DFT results

- Sc2O2Se (space group P63/mmc, No. 194): an optimally tuned hybrid (PBE-based) optimally tuned short-range exact-exchange fraction 34.5 %, spread of the Wannier function used for tuning 2.43 Å²
- BaBe2N2 (space group I4/mcm): an optimally tuned hybrid (PBE-based) optimally tuned short-range exact-exchange fraction 20.7 %, spread of the Wannier function used for tuning 2.50 Å²
- InBr (space group Cmcm, No. 63): an optimally tuned hybrid (PBE-based) optimally tuned short-range exact-exchange fraction 38.6 %, spread of the Wannier function used for tuning 2.77 Å²
- Cs2SrBr2Cl2 (space group I4/mmm): an optimally tuned hybrid (PBE-based) optimally tuned short-range exact-exchange fraction 53.0 %, spread of the Wannier function used for tuning 1.98 Å²
- Au2Cs3N3 (space group C2/m, No. 12): an optimally tuned hybrid (PBE-based) optimally tuned short-range exact-exchange fraction 44.8 %, spread of the Wannier function used for tuning 4.58 Å²
- matlockite-type SrIF: an optimally tuned hybrid (PBE-based) optimally tuned short-range exact-exchange fraction 48.2 %, spread of the Wannier function used for tuning 2.75 Å²
- Tl3CsF4 (space group R3m, No. 160): an optimally tuned hybrid (PBE-based) optimally tuned short-range exact-exchange fraction 35.2 %, spread of the Wannier function used for tuning 2.71 Å²
- Be2LiRb3F8 (space group P-3m1, No. 164): an optimally tuned hybrid (PBE-based) optimally tuned short-range exact-exchange fraction 47.5 %, spread of the Wannier function used for tuning 0.65 Å²
- ScYLi2O4 (space group P2/c, No. 13): an optimally tuned hybrid (PBE-based) optimally tuned short-range exact-exchange fraction 27.6 %, spread of the Wannier function used for tuning 1.19 Å²
- ZrCs2F6 (space group P63mc, No. 186): an optimally tuned hybrid (PBE-based) optimally tuned short-range exact-exchange fraction 42.0 %, spread of the Wannier function used for tuning 1.25 Å²
- ScBi2S4Br (space group C2/m, No. 12): an optimally tuned hybrid (PBE-based) optimally tuned short-range exact-exchange fraction 33.6 %, spread of the Wannier function used for tuning 2.18 Å²
- Hf2BiRbO6 (space group Cm, No. 8): an optimally tuned hybrid (PBE-based) optimally tuned short-range exact-exchange fraction 23.4 %, spread of the Wannier function used for tuning 1.30 Å²